Simulation summary

- 4H-silicon carbide, substitutional Ni on the Si site, hexagonal Si position in the 4H lattice, charge q = -2, 2 unpaired e⁻, free-carrier scattering omitted, defects at 1E20/cm3, directional avg.: r²SCAN + T-matrix and Boltzmann transport (remark: this method missed its lab check on dopants that give free carriers; the defect's scattering is probably a little low; leaves out scattering by the defect's spin or reorientation) phonon heat conductivity at a temperature of 200 K 295 W/(m·K), phonon heat conductivity at a temperature of 400 K 128 W/(m·K), phonon heat conductivity at a temperature of 600 K 87.7 W/(m·K)
- gaseous VCl, name: vanadium monochloride: G0W0@ωB97X-D3(BJ)//ωB97X-D3(BJ) (remark: not checked against measurements) electron binding energy of occupied level 7, numbered downward from the highest with degenerate levels taken together 11.6 eV, electron binding energy of occupied level 8, numbered downward from the highest with degenerate levels taken together 11.8 eV, electron binding energy of occupied level 9, numbered downward from the highest with degenerate levels taken together 23.2 eV
- Ba-doped m-Hf0.5Zr0.5O2 (P21/c), 3.12 cat% Ba, with 1.56% compensating O vacancies, in-plane cell vectors of the polar phase's (111) plane scaled by +1% biaxial strain, own orientation of lowest energy, one special quasi-random Zr16Hf15BaO63 cell: r²SCAN+rVV10 average bond length of Ba 2.580 angstrom
- fluorinated rutile SnO2(110) (9.3 F/nm²), reaction Sn* + 4 F* + 3 Htfac(g) → Sn vacancy + SnF(tfac)3(g) + 3 HF(g) (tfac = trifluoroacetylacetonate) at a top Sn atom (originally bonded to 5 O and 1 F), 1.29 nm² supercell: HSE06-D3(BJ)//r²SCAN+rVV10 (remark: r2SCAN+rVV10 missed its lab check on which materials etch; sensitive to the slab's thickness) overall reaction energy per atom removed 5.47 eV
- F_O in a-InGaZnO4 (cooling rate 3 K/ps), O site, pre-defect bonds to Ga of 1.89/1.89/1.92 Å, EF = EC, vs. ½F2 and ½O2: DFT-HSE06 (remark: a learned potential made the glass; not checked against measurements; one site in one model; includes a lasting rearrangement of the glass) E^f (q = +1) -1.32 eV
- bcc-Mo Σ17(530)[001] STGB (solute: Sn), with 1.15 solute atoms per square nanometre: DFT-r2SCAN (remark: this method missed its lab check) ΔE_seg of the lowest-energy segregation site vs. the most stable bulk Mo site (negative = favourable) -0.76 eV
- C-type yttrium oxide, N–Ca complex (N_O–Ca_Y), charge +2, spin 1, on the Y site with 6 O at a mean 2.28 Å, about C1 symmetry, nucleus: O with 1 N at 1.26 Å, 1 Ca at 2.39 Å and 2 Y at 2.62 to 2.63 Å, 1.26 Å from the atom with the most spin: r²SCAN on HSE06 geometries (remark: in a test radical the isotropic part was over 25% off the all-electron value) Fermi contact hyperfine coupling a_iso of ¹⁷O -36.8 MHz, ¹⁷O anisotropic HFCC A_aniso (A∥ = A_iso + 2A_aniso) 24.3 MHz
- reaction of adsorbed Al(C2H5) with adsorbed H to form adsorbed Al and adsorbed C2H6 on Al-terminated NiAl(100): r²SCAN+rVV10//rev-vdW-DF2 (remark: the same calculation in rev-vdW-DF2 missed its lab check) Ea relative to separately adsorbed reactants 1.78 eV
- hydrogenated amorphous silicon carbide (SiC:H) with 42% H (modelled as Si40C44H60), reaction Si-Si + CH3OH → Si-OCH3 + H-Si of one molecule with one Si-Si bond, at one 2.47 Å bond picked as typical, with the attacked Si bonded to 3 C and 1 Si, and the leaving Si to 3 C and 1 Si at angles of 94°, 119° and 126° to the bond: r²SCAN on r²SCAN+rVV10 geometries (remark: barely checked against measurements; the glass is a bond-switching model; probably about 0.2 eV too low, to judge by coupled cluster on molecules) reaction barrier measured from the free molecule and the empty glass 3.30 eV, activation energy relative to the molecule's lowest-energy state next to the bond 0.90 eV
- interstitial Y in amorphous In2O3, charge q = +3, average of all cells: HSE06 on r²SCAN geometries (remark: not checked against measurements; a learned potential made the glass) migration barrier over 10 Å from the lowest-energy site 3.76 eV
- α-quartz SiO2 (P3221), C on Si's site next to interstitial Li, charge 0, spin 1/2, about C1 symmetry, nucleus: C with 3 O at 1.32 to 1.40 Å, part of the defect and with the most spin: PBEsol on HSE06 geometries ¹³C Fermi contact term a 421 MHz, dipolar part of the ¹³C hyperfine interaction, (A∥ − A_iso)/2 65.9 MHz, Voronoi spin population of the atom 0.630 electrons
- ScI* on ScSi(010) (Sc/Si termination, cell with c < a < b): r²SCAN+rVV10//rev-vdW-DF2 (remark: the same calculation in rev-vdW-DF2 missed its lab check) energy of formation from Sc(s), HI(g) and H2(g) -1.98 eV
- a-InGaO (In:Ga = 1:2), In atom (bonded to 5 O; 2.78 Å from the defect) at an O vacancy holding one H (charge -1; as H on metal; the missing O was bonded to 1 In and 2 Ga; nearest metals Ga at 1.5 Å, In at 1.6 Å, Ga at 2.3 Å, Ga at 3.3 Å and In at 3.4 Å): DFT-r2SCAN (remark: not checked against measurements; a learned potential made the glass; metals trap two of the electrons, and in HSE06 such forms are almost never as stable as charge +1; without the cell's charged background, about 0.2 eV higher per unit of positive charge; with the core hole its sign may differ) In 1s XPS binding energy shift (initial-state approximation) referenced to the mean of all In sites in the defect-free film -0.15 eV, initial-state indium 1s core-electron binding energy minus that of the same atom without the defect -0.03 eV
- Si(100)-(2×1) with every dimer capped by one OH and one H, the OH groups aligned on one side of the row, Si atom (bonded to 2 H, and to O of the surface) of intact adsorbed SiH2, θ = 0.85 nm⁻²: r²SCAN on r²SCAN+rVV10 geometries (remark: the surface is metastable, as it has a lower form; at best metastable, as a reacted form is lower) ground-state q_Bader(Si) 1.49 e, Bader charge of Si with the core hole (hole charge included) 1.25 e, number of electrons gained by the adsorbate on core-hole formation from Bader analysis, which overestimates the charge transfer 0.40
- Ge(111), with one Cl on each top Ge atom, after adsorbing 1.6 Cl per nm², reaction 1/2 Cl2(g) → Cl(surface), 1.25 nm² cell: rev-vdW-DF2//r²SCAN+rVV10 (remark: r2SCAN+rVV10 missed its lab check on metals; a rebuilt layer, which a real surface needn't reach) mean differential reaction energy over the range from zero to this coverage -0.63 eV
- niobium disilicide (NbSi2) (P6_222), vacancy-mediated migration of Os, occupying the Nb lattice site, associated with a missing Nb atom: DFT-r2SCAN (remark: this method missed its lab check; an upper bound) activation energy of diffusion at a fixed vacancy concentration 4.82 eV